DFT results

Within DFT-HSE06, an interstitial silver atom in tetragonal ZrO₂ is found to have a d_min(Ag–O), q = +4 of 2.07 Å, a d_min(Ag–O), q = +3 of 1.96 Å, a d_min(Ag–O), q = +1 of 2.26 Å and a d_min(Ag–O), q = -1 of 2.28 Å.
Within DFT-HSE06, interstitial Ag in bixbyite In2O3 (Ia-3) is found to have a d_min(Ag–O), q = +3 of 2.20 Å, a d_min(Ag–O), q = +2 of 2.21 Å and a d_min(Ag–O), q = +1 of 2.38 Å.